Simulation summary

crystal  space group  case  method  remark  result
InGaZnO4 (IGZO)  P2/m, monoclinic  pair made of substitutional Al on the Zn site and substitutional Al on the Zn site (Al_Zn–Al_Zn), an ordered alloy  PBE0  -  binding energy (positive if they attract) (Al_Zn(+1) + Al_Zn(+1) → Al_Zn–Al_Zn(+2)) -0.44 eV
β-gallium oxide  -  pair made of a vacant Ga site and H in an interstitial position (Va_Ga–H_i)  HSE06  v_Ga–H_i can rearrange into a lower defect; v_Ga can rearrange into a lower defect  binding energy (positive if they attract) (v_Ga(-3) + H_i(+1) → v_Ga–H_i(-2)) 2.30 eV
wurtzite zinc oxide  P6_3mc, hexagonal  pair made of substitutional In on the Zn site and substitutional Si on the Zn site (In_Zn–Si_Zn)  HSE06  -  binding energy (positive if they attract) (Fermi level at the valence band's top) -0.94 eV; binding energy (positive if they attract) (Fermi level at mid-gap) -0.94 eV; binding energy (positive if they attract) (Fermi level at the conduction band's bottom) -0.94 eV; binding energy (positive if they attract) (between neutral defects) -0.94 eV
A-lanthanum oxide  -  pair made of substitutional Ge on the La site and substitutional Zr on the La site (Ge_La–Zr_La)  r²SCAN  -  binding energy (positive if they attract) (Ge_La(+1) + Zr_La(+1) → Ge_La–Zr_La(+2)) 0.24 eV; binding energy (positive if they attract) (Ge_La(-3) + Zr_La(+1) → Ge_La–Zr_La(-2)) 0.81 eV
α-quartz silica  P3_221, trigonal  pair made of substitutional C on the O site and substitutional Mg on the Si site (C_O–Mg_Si)  PBE0  the host may rearrange around Mg_Si(0)  binding energy (positive if they attract) (C_O(0) + Mg_Si(0) → C_O–Mg_Si(0)) 5.00 eV
wurtzite gallium nitride  P6_3mc, hexagonal  pair made of substitutional Li on the Ga site and H in an interstitial position (Li_Ga–H_i)  HSE06  -  binding energy (positive if they attract) (Fermi level at the valence band's top) 1.45 eV; binding energy (positive if they attract) (Fermi level at mid-gap) 2.63 eV; binding energy (positive if they attract) (Fermi level at the conduction band's bottom) 1.90 eV; binding energy (positive if they attract) (between neutral defects) 4.61 eV
rutile germanium dioxide  -  pair made of substitutional Al on the Ge site and a vacant O site (Al_Ge–Va_O)  r²SCAN  -  binding energy (positive if they attract) (Al_Ge(-1) + v_O(+2) → Al_Ge–v_O(+1)) 0.86 eV; binding energy (positive if they attract) (Al_Ge(-1) + v_O(0) → Al_Ge–v_O(-1)) 0.23 eV
monoclinic hafnium oxide  -  pair made of substitutional Lu on the Hf site and substitutional Si on the Hf site (Lu_Hf–Si_Hf)  PBE0  some electrons of Lu_Hf–Si_Hf(-3) may be the host's own; some electrons of Si_Hf(-2) may be the host's own  binding energy (positive if they attract) (Lu_Hf(-1) + Si_Hf(-2) → Lu_Hf–Si_Hf(-3)) -0.17 eV
monoclinic zirconia  -  pair made of substitutional Al on the Zr site and substitutional La on the Zr site (Al_Zr–La_Zr)  PBE0  -  binding energy (positive if they attract) (Al_Zr(-1) + La_Zr(-1) → Al_Zr–La_Zr(-2)) 0.40 eV
bixbyite indium oxide  Ia-3, cubic  pair made of substitutional Ge on the In site and substitutional Hf on the In site (Ge_In–Hf_In)  HSE06  -  binding energy (positive if they attract) (Ge_In(+1) + Hf_In(+1) → Ge_In–Hf_In(+2)) -0.30 eV
c-silicon  -  pair made of a substitutional Te dopant and interstitial Si (Te_Si–Si_i)  HSE06  the host may rearrange around Te_Si–Si_i(0)  binding energy (positive if they attract) (Fermi level at the valence band's top) -0.77 eV; binding energy (positive if they attract) (Fermi level at mid-gap) 1.52 eV; binding energy (positive if they attract) (Fermi level at the conduction band's bottom) 2.24 eV; binding energy (positive if they attract) (between neutral defects) 2.29 eV
4H-silicon carbide  -  pair made of substitutional O on the C site and substitutional S on the C site (O_C–S_C)  r²SCAN  O_C–S_C(+4) may not be converged  binding energy (positive if they attract) (O_C(+2) + S_C(+2) → O_C–S_C(+4)) -1.71 eV
diamond (carbon)  -  pair made of a substitutional Ge dopant and a substitutional N dopant (Ge_C–N_C)  r²SCAN  -  binding energy (positive if they attract) (Ge_C(0) + N_C(+1) → Ge_C–N_C(+1)) 1.15 eV; binding energy (positive if they attract) (Ge_C(0) + N_C(0) → Ge_C–N_C(0)) 1.01 eV; binding energy (positive if they attract) (Ge_C(0) + N_C(-1) → Ge_C–N_C(-1)) 1.22 eV
HfSiO4  I41/amd  vacancy of Si next to interstitial H  r²SCAN  v_Si(-4) may not be converged; v_Si can rearrange into a lower defect  binding energy (positive if they attract) (v_Si(-4) + H_i(+1) → v_Si–H_i(-3)) 3.85 eV
tetragonal rutile tin dioxide  -  pair made of substitutional F on the O site and substitutional N on the O site (F_O–N_O)  HSE06  F_O–N_O(+6) can rearrange into a lower defect; F_O–N_O(+6) may not be converged; the host may rearrange around F_O–N_O(+6); N_O(+5) can rearrange into a lower defect; N_O(+5) may not be converged; the host may rearrange around N_O(+5)  binding energy (positive if they attract) (Fermi level at the valence band's top) -1.12 eV
c-boron nitride  -  pair made of a vacant B site and H in an interstitial position (Va_B–H_i)  r²SCAN  -  binding energy (positive if they attract) (v_B(0) + H_i(+1) → v_B–H_i(+1)) 3.61 eV; binding energy (positive if they attract) (v_B(-1) + H_i(+1) → v_B–H_i(0)) 5.42 eV; binding energy (positive if they attract) (v_B(-2) + H_i(+1) → v_B–H_i(-1)) 6.35 eV
ordered Hf0.5Zr0.5O2  Pc, monoclinic  pair made of substitutional Al on the Hf site and substitutional La on the Zr site (Al_Hf–La_Zr), an ordered alloy  HSE06  the host may rearrange around Al_Hf–La_Zr(+1); a lower state of Al_Hf–La_Zr(+1) may be missing; Al_Hf–La_Zr can rearrange into a lower defect; the host may rearrange around La_Zr(+1)  binding energy (positive if they attract) (Al_Hf(0) + La_Zr(+1) → Al_Hf–La_Zr(+1)) 1.82 eV
zinc-blende gallium arsenide  -  pair made of substitutional Mg on the Ga site and substitutional Si on the As site (Mg_Ga–Si_As)  HSE06  -  binding energy (positive if they attract) (Fermi level at the valence band's top) 0.06 eV; binding energy (positive if they attract) (Fermi level at mid-gap) -0.73 eV; binding energy (positive if they attract) (Fermi level at the conduction band's bottom) -0.86 eV; binding energy (positive if they attract) (between neutral defects) 0.06 eV
sapphire (alumina)  -  pair made of substitutional Zn on the Al site and Cu in an interstitial position (Zn_Al–Cu_i)  HSE06  the host may rearrange around Zn_Al–Cu_i(-2); Zn_Al–Cu_i can rearrange into a lower defect; the host may rearrange around Cu_i(-1)  binding energy (positive if they attract) (Zn_Al(-1) + Cu_i(-1) → Zn_Al–Cu_i(-2)) 0.16 eV
wurtzite aluminum nitride  P6_3mc, hexagonal  pair made of substitutional Ca on the Al site and substitutional Ge on the Al site (Ca_Al–Ge_Al)  r²SCAN  -  binding energy (positive if they attract) (Ca_Al(+1) + Ge_Al(+1) → Ca_Al–Ge_Al(+2)) -0.16 eV; binding energy (positive if they attract) (Ca_Al(0) + Ge_Al(+1) → Ca_Al–Ge_Al(+1)) 0.19 eV; binding energy (positive if they attract) (Ca_Al(-1) + Ge_Al(+1) → Ca_Al–Ge_Al(0)) 0.59 eV; binding energy (positive if they attract) (Ca_Al(-1) + Ge_Al(-1) → Ca_Al–Ge_Al(-2)) -0.14 eV
rock-salt magnesium oxide  -  pair made of substitutional Na on the Mg site and substitutional Ti on the Mg site (Na_Mg–Ti_Mg)  HSE06  -  binding energy (positive if they attract) (Na_Mg(-1) + Ti_Mg(+2) → Na_Mg–Ti_Mg(+1)) 0.95 eV; binding energy (positive if they attract) (Na_Mg(-1) + Ti_Mg(+1) → Na_Mg–Ti_Mg(0)) 0.52 eV; binding energy (positive if they attract) (Na_Mg(-1) + Ti_Mg(0) → Na_Mg–Ti_Mg(-1)) 0.09 eV